When the etch step SF6(g) → F (on 1 Hf) + SF5 (on 1 Hf and 1 O) (SF6 breaking its S-F bond) on bare a-HfO2 (surface area of 1.19 nm² per cell) is calculated with r2SCAN+rVV10 (remark: not checked against measurements; a lower path may exist; one patch of a glass that a learned potential made), the ΔE‡ relative to the adsorbed state is 1.41 eV, the ETS relative to the separated reactants is 0.83 eV, the reverse barrier is 2.89 eV and the overall barrier height, max(Ej − Ei) for state j after state i is 1.41 eV. We ran RPBE//r2SCAN+rVV10 on the reaction O-Ni(dmamp)* + H2O → O-Ni(OH)* + Hdmamp (co-reactant's ligand exchange; following O-H* + Ni(dmamp)2 → O-Ni(dmamp)* + Hdmamp; the grafted Ni is bonded to one O and one OH of the surface; dmamp = 1-dimethylamino-2-methyl-2-propoxo) on α-cristobalite SiO2(101) with 4.9 single Si-OH groups per nm² (A = 1.63 nm² per surface cell) (remark: r2SCAN+rVV10 missed its lab check on barriers; a lower path may exist; a spin crossing wasn't calculated; the reference surface isn't in its lowest form; the reference surface relaxed to a lower form) and found that its transition-state energy relative to the adsorbed state is 0.48 eV, its Eb,rev referenced to the adsorbed products is 0.06 eV and its effective energy barrier including the desorption step (largest climb from any state to any later state) is 0.89 eV. When the etch step F2(g) → F (on a further Si and a further Si) + F (on the site's neighbour Si), with the surface's Si-Si parted (the first reaction of F2 near the Si-Si dimer bond of (*Si)2(*SiH)SiH; biaxially strained by -2%) on silicon (100) surface in the 2×1 reconstruction with one hydrogen atom at each end of every dimer (simulation cell of 1.14 nm²) is calculated with r2SCAN+rVV10 (remark: this method missed its lab check on barriers; another bond may react more easily; no saddle was found), the energy barrier measured from the path's initial state is 0.00 eV. When the etch step (*N)2(*NH)Si(OCH3) + HF(g) → (*N)2SiF(OCH3)···*NH2 (HF adding across the Si-N back bond (to *NH)) on (0001) surface of β-Si3N4 terminated by NH2 (6.0 nm⁻²) and NH (6.0 nm⁻²) (simulation cell of 1.50 nm²) is calculated with HSE06-D3(BJ)//r2SCAN+rVV10 with a CCSD(T) cluster correction (remark: r2SCAN+rVV10 missed its lab check on barriers), the intrinsic activation barrier (referenced to the adsorbed reactants) is 1.65 eV. When the etch step (*Ge)SiH(OH)2 + H2O(g) → *GeH + SiH(OH)3(g) (H2O breaking the last Si-Ge back bond) on (111) surface of germanium with every outermost atom terminated by a single hydrogen atom (simulation cell of 1.25 nm²) is calculated with HSE06-D3(BJ)//r2SCAN+rVV10 (remark: r2SCAN+rVV10 missed its lab check on barriers), the intrinsic activation barrier (referenced to the adsorbed reactants) is 1.14 eV, the ETS (relative to separated reactants) is 0.74 eV and the reverse activation barrier with respect to the adsorbed final state is 1.59 eV.